formula	space group	system	method	average distance between the defect N atom and 2 neighboring Zn atoms [Å]	average distance between the defect F atom and 3 neighboring Zn atoms [Å]
wurtzite ZnO	P63mc	F on O's site next to N on O's site, charge +1, Cs symmetry	PBEsol at r2SCAN's lattice	1.898	2.147